formula & space group & method & heat of formation [eV atom⁻¹] \\
\hline
RuIr$_3$ & Pmmm & vdW-DF3-opt2 & 0.0 \\